formula  system  functional  quadrupole coupling eQVzz/h of ²⁷Al [MHz]  field-gradient asymmetry η  net spin on the atom (in its Voronoi cell) [electrons]  net s spin on the atom (in its PAW sphere) [electrons]  net p spin on the atom (in its PAW sphere) [electrons]  net d spin on the atom (in its PAW sphere) [electrons]
θ-alumina  Mg_Al–Mg_Al complex, charge +1, spin 3/2, on the Al site with 4 O at a mean 1.77 Å and the Al site with 6 O at a mean 1.93 Å, about C1 symmetry, nucleus: Al with 6 O at 1.88 to 1.93 Å, 1.88 Å from the atom with the most spin  hybrid DFT (HSE06)  2.06  0.48  -0.006  -0.002  -0.005  -0.002
aluminum nitride (AlN)  Sc_Al–Ca_Al complex, charge +1, spin 1, about Cs symmetry, nucleus: Al with 4 N at 1.85 to 1.94 Å, 1.94 Å from the atom with the most spin, mean of 2 alike  hybrid DFT (HSE06)  9.54  0.52  -0.001  -0.002  -0.005  0.003